DFT results

CuLa2RbS3Te [Cmcm, No. 63], element: Rb; PBEsol, harmonic; PBEsol rms displacement of Rb along one axis at 298 K: 0.162 Å